First-principles data

According to HSE12s, the Al1 Ga4 N2 P3 (11-20) surface (space group R3m, no. 160) (7.2 Å slab) has a computed VBM–CBM gap of 2.0 eV.
According to DFT (PBEsol), Ag2 La1 Y1 (space group P4/mmm, no. 123) has a computed VBM–CBM gap of 0.0 eV.
According to HISS, the Ga2 Mo1 Nb2 (100) surface (space group P4/mbm, no. 127) (13.5 Å slab) has a computed VBM–CBM gap of 0.0 eV.
At the CAM-B3LYP level, Co1 F6 Li1 Mg1 Na1 (space group R3, no. 146) shows a computed VBM–CBM gap of 8.7 eV.
At the HSE06 hybrid DFT level, the (001) surface of Y4PdNi (space group C2/c) (5.1 Å film) shows a computed VBM–CBM gap of 0.0 eV.
At the HISS+SOC level, a (110)-oriented film of Al2 Au1 Sc3 (≈10 Å thick, Al → Ga substitution at the outermost Al sites) shows a computed VBM–CBM gap of 0.0 eV.
According to DFT-LDA, C2 Ga2 Nb3 V1 (space group P3m1, no. 156) has a computed VBM–CBM gap of 0.0 eV.
According to DFT (PBEsol), the Ge1 Si5 (010) surface (space group P21/m, no. 11) (slab thickness 7.7 Å, H-passivated) has a computed VBM–CBM gap of 1.1 eV.
According to r2SCAN meta-GGA, the Au8 Pd2 Y1 (100) surface (space group C2/m, no. 12) (21.6 Å slab) has a computed VBM–CBM gap of 0.0 eV.
According to HISS+SOC, As1 Ir1 Te1 (space group P21/c, no. 14) has a computed VBM–CBM gap of 1.1 eV.
At the SG4 level, Cs1 Fe1 H6 Mg1 Rb1 (space group P3m1, no. 156) shows a computed VBM–CBM gap of 1.5 eV.
At the HSE06 hybrid DFT level, ordered PbS0.25Te0.5Se0.25 (space group I4/mmm, no. 139) shows a computed VBM–CBM gap of 0.7 eV.
According to HSE06 hybrid DFT, the As1 Cs2 F5 (100) surface (space group I4mm, no. 107) (16.5 Å slab) has a computed VBM–CBM gap of 5.8 eV.
According to HSEsol, the (100) surface of TiSi (space group Cmmm) (12.6 Å film) has a computed VBM–CBM gap of 0.0 eV. Measurements on bulk TiSi (Pnma) find a band gap of 0 eV (metallic, no gap).
According to HSE06 hybrid DFT, the (100) surface of GdMn2Si2 (space group I4/mmm) (7.7 Å film) has a computed VBM–CBM gap of 0.0 eV.
According to HISS, Ga3 La1 Rh1 (space group I4mm, no. 107) has a computed VBM–CBM gap of 0.0 eV.